Relaxed structures from a DFT study of C on Ge's site next to N on Ge's site in Ge (Fd-3m); at the measured lattice

They can include metastable forms, forms that only their symmetry keeps from distorting, and reference structures, such as a clean host or a free molecule. Many lattices were held, and may come from another functional. Learned potentials proposed many of the starting structures, and made any amorphous part.

A supercell with the defect (1 C, 62 Ge and 1 N atoms, charge -1), relaxed in r2SCAN:
64
Lattice="-11.3141 0.0001 0 -0.0001 11.3155 0 0 0 -11.3156" pbc="T T T"
Ge -2.239 9.077 -10.955
Ge -10.616 0.699 -10.598
Ge -4.957 0.716 -10.602
Ge -7.79 3.525 -10.59
Ge -2.239 3.637 -10.602
Ge -10.598 6.358 -10.602
Ge -7.678 9.076 -10.602
C -5.363 5.952 -10.193
Ge -3.863 5.078 -9.319
Ge -6.237 7.453 -9.319
Ge -0.813 7.76 -9.313
Ge -3.555 10.502 -9.313
Ge -6.39 2.103 -9.17
Ge -0.764 2.164 -9.224
Ge -9.211 4.925 -9.17
Ge -9.151 10.551 -9.224
Ge -2.238 6.359 -7.878
Ge -4.956 9.077 -7.878
Ge -7.79 0.663 -7.768
Ge -2.146 0.664 -7.846
Ge -10.651 3.525 -7.768
Ge -4.973 3.521 -7.766
Ge -7.793 6.341 -7.767
Ge -10.65 9.169 -7.846
Ge -9.185 2.129 -6.371
Ge -3.525 2.117 -6.363
Ge -0.762 4.981 -6.405
Ge -9.197 7.79 -6.363
Ge -3.524 7.791 -6.372
Ge -6.334 10.553 -6.405
Ge -0.683 10.632 -6.423
Ge -6.389 4.925 -6.347
Ge -10.595 0.72 -4.964
Ge -4.957 6.358 -4.96
Ge -2.088 9.228 -4.993
Ge -4.96 0.7 -4.941
Ge -7.789 3.525 -4.905
Ge -2.146 3.599 -4.91
Ge -10.614 6.355 -4.941
Ge -7.715 9.169 -4.91
Ge -0.683 2.178 -3.56
Ge -0.685 7.834 -3.557
Ge -9.136 10.633 -3.56
Ge -3.482 10.631 -3.557
Ge -6.334 2.164 -3.477
Ge -9.15 4.981 -3.477
Ge -3.553 5.068 -3.432
Ge -6.246 7.762 -3.432
Ge -2.087 0.75 -2.154
Ge -10.564 9.228 -2.154
Ge -7.713 0.664 -2.097
Ge -10.65 3.601 -2.097
Ge -4.954 3.637 -2.004
Ge -7.678 6.361 -2.004
Ge -2.236 6.711 -2.008
Ge -4.603 9.079 -2.008
N -3.13 8.184 -1.114
Ge -0.687 10.629 -0.758
Ge -9.196 2.118 -0.718
Ge -3.524 2.13 -0.718
Ge -0.813 5.069 -0.688
Ge -9.184 7.791 -0.718
Ge -6.246 10.502 -0.688
Ge -6.233 5.082 -0.381

A supercell with the defect (1 C, 62 Ge and 1 N atoms, charge -1), relaxed in HSE06:
64
Lattice="-11.3141 0.0001 0 -0.0001 11.3155 0 0 0 -11.3156" pbc="T T T"
Ge -2.244 9.071 -10.965
Ge -10.617 0.698 -10.598
Ge -4.958 0.713 -10.601
Ge -7.788 3.527 -10.594
Ge -2.244 3.639 -10.601
Ge -10.602 6.357 -10.601
Ge -7.675 9.071 -10.601
C -5.347 5.968 -10.21
Ge -3.87 5.086 -9.328
Ge -6.229 7.445 -9.327
Ge -0.817 7.763 -9.316
Ge -3.552 10.498 -9.316
Ge -6.388 2.107 -9.172
Ge -0.766 2.166 -9.225
Ge -9.208 4.927 -9.172
Ge -9.148 10.549 -9.225
Ge -2.244 6.358 -7.881
Ge -4.957 9.072 -7.881
Ge -7.789 0.663 -7.769
Ge -2.146 0.663 -7.849
Ge -10.651 3.526 -7.769
Ge -4.968 3.525 -7.77
Ge -7.79 6.347 -7.77
Ge -10.652 9.169 -7.849
Ge -9.188 2.127 -6.369
Ge -3.526 2.118 -6.363
Ge -6.387 4.927 -6.35
Ge -0.765 4.982 -6.408
Ge -9.197 7.789 -6.363
Ge -3.527 7.788 -6.371
Ge -6.332 10.551 -6.408
Ge -0.686 10.63 -6.423
Ge -10.599 0.716 -4.96
Ge -4.958 6.357 -4.957
Ge -2.091 9.225 -4.994
Ge -4.958 0.699 -4.94
Ge -7.788 3.526 -4.906
Ge -2.146 3.603 -4.909
Ge -10.615 6.357 -4.94
Ge -7.712 9.169 -4.908
Ge -0.685 2.179 -3.558
Ge -0.687 7.835 -3.554
Ge -9.135 10.63 -3.558
Ge -3.481 10.628 -3.555
Ge -6.332 2.167 -3.475
Ge -9.148 4.982 -3.476
Ge -3.551 5.072 -3.428
Ge -6.243 7.764 -3.427
Ge -2.09 0.752 -2.151
Ge -10.562 9.225 -2.151
Ge -7.71 0.663 -2.097
Ge -10.651 3.604 -2.098
Ge -4.956 3.64 -1.998
Ge -7.675 6.359 -1.998
Ge -2.243 6.72 -2.002
Ge -4.595 9.072 -2.001
N -3.143 8.172 -1.102
Ge -0.689 10.627 -0.759
Ge -9.196 2.118 -0.717
Ge -3.527 2.128 -0.714
Ge -0.817 5.072 -0.691
Ge -9.186 7.788 -0.714
Ge -6.242 10.498 -0.691
Ge -6.227 5.088 -0.373

A supercell with the defect (1 C, 62 Ge and 1 N atoms, charge -1), relaxed in PBEsol:
64
Lattice="-11.3141 0.0001 0 -0.0001 11.3155 0 0 0 -11.3156" pbc="T T T"
Ge -2.243 9.072 -10.961
Ge -10.612 0.702 -10.596
Ge -4.961 0.711 -10.599
Ge -7.787 3.528 -10.597
Ge -2.244 3.636 -10.603
Ge -10.604 6.354 -10.599
Ge -7.678 9.071 -10.603
C -5.376 5.939 -10.175
Ge -3.86 5.079 -9.318
Ge -6.236 7.455 -9.318
Ge -0.819 7.764 -9.316
Ge -3.551 10.497 -9.316
Ge -6.39 2.107 -9.174
Ge -0.765 2.168 -9.226
Ge -9.208 4.925 -9.174
Ge -9.146 10.55 -9.226
Ge -2.146 0.659 -7.851
Ge -2.241 6.359 -7.875
Ge -4.955 9.075 -7.875
Ge -10.655 9.169 -7.851
Ge -7.79 0.662 -7.768
Ge -10.652 3.525 -7.768
Ge -4.971 3.521 -7.768
Ge -7.793 6.344 -7.768
Ge -9.188 2.127 -6.369
Ge -3.518 2.118 -6.367
Ge -6.389 4.926 -6.35
Ge -0.76 4.983 -6.406
Ge -9.196 7.797 -6.367
Ge -3.528 7.787 -6.365
Ge -6.331 10.555 -6.406
Ge -0.685 10.63 -6.426
Ge -10.6 0.714 -4.959
Ge -4.961 6.354 -4.956
Ge -2.089 9.226 -4.992
Ge -4.959 0.705 -4.942
Ge -7.79 3.525 -4.903
Ge -2.146 3.6 -4.909
Ge -10.609 6.356 -4.942
Ge -7.714 9.169 -4.909
Ge -0.685 2.18 -3.559
Ge -0.681 7.835 -3.559
Ge -9.134 10.631 -3.559
Ge -3.481 10.634 -3.559
Ge -6.331 2.169 -3.474
Ge -9.146 4.983 -3.474
Ge -3.547 5.069 -3.43
Ge -6.245 7.768 -3.43
Ge -2.088 0.75 -2.15
Ge -10.564 9.228 -2.15
Ge -7.71 0.659 -2.097
Ge -10.655 3.604 -2.097
Ge -4.952 3.638 -1.999
Ge -7.677 6.363 -1.999
Ge -2.236 6.715 -2.009
Ge -4.6 9.079 -2.009
N -3.127 8.188 -1.123
Ge -0.686 10.629 -0.753
Ge -9.194 2.12 -0.726
Ge -3.528 2.124 -0.714
Ge -0.818 5.07 -0.692
Ge -9.191 7.787 -0.714
Ge -6.244 10.497 -0.692
Ge -6.227 5.087 -0.382

A supercell with the defect (1 C, 62 Ge and 1 N atoms, charge -1), relaxed in RPBE:
64
Lattice="-11.3141 0.0001 0 -0.0001 11.3155 0 0 0 -11.3156" pbc="T T T"
Ge -2.252 9.064 -10.945
Ge -10.612 0.702 -10.594
Ge -4.961 0.711 -10.598
Ge -7.78 3.535 -10.608
Ge -2.24 3.635 -10.604
Ge -10.603 6.354 -10.598
Ge -7.679 9.075 -10.604
C -5.34 5.975 -10.213
Ge -3.847 5.093 -9.333
Ge -6.221 7.468 -9.333
Ge -0.817 7.765 -9.312
Ge -3.55 10.498 -9.312
Ge -6.389 2.112 -9.174
Ge -0.766 2.168 -9.225
Ge -9.202 4.926 -9.174
Ge -9.146 10.549 -9.225
Ge -2.147 0.659 -7.851
Ge -2.237 6.36 -7.875
Ge -4.955 9.078 -7.875
Ge -10.655 9.168 -7.851
Ge -7.789 0.665 -7.769
Ge -10.65 3.526 -7.769
Ge -4.958 3.53 -7.776
Ge -7.785 6.356 -7.776
Ge -9.188 2.126 -6.368
Ge -3.518 2.118 -6.366
Ge -6.388 4.927 -6.355
Ge -0.762 4.982 -6.406
Ge -9.196 7.797 -6.366
Ge -3.528 7.787 -6.364
Ge -6.332 10.554 -6.406
Ge -0.686 10.629 -6.424
Ge -10.601 0.714 -4.959
Ge -4.962 6.353 -4.956
Ge -2.091 9.224 -4.989
Ge -4.962 0.704 -4.942
Ge -7.789 3.526 -4.906
Ge -2.147 3.601 -4.909
Ge -10.61 6.353 -4.942
Ge -7.714 9.168 -4.909
Ge -0.686 2.178 -3.558
Ge -0.689 7.824 -3.552
Ge -9.136 10.63 -3.558
Ge -3.491 10.627 -3.552
Ge -6.333 2.169 -3.474
Ge -9.146 4.982 -3.474
Ge -3.547 5.065 -3.431
Ge -6.249 7.768 -3.431
Ge -7.711 0.66 -2.097
Ge -2.089 0.746 -2.149
Ge -10.654 3.604 -2.097
Ge -10.568 9.226 -2.149
Ge -4.952 3.637 -2.003
Ge -7.678 6.363 -2.003
Ge -2.246 6.7 -1.999
Ge -4.615 9.069 -1.999
N -3.166 8.149 -1.083
Ge -9.195 2.12 -0.727
Ge -3.528 2.122 -0.714
Ge -0.817 5.066 -0.694
Ge -9.193 7.787 -0.714
Ge -6.248 10.499 -0.694
Ge -0.693 10.623 -0.744
Ge -6.215 5.1 -0.395
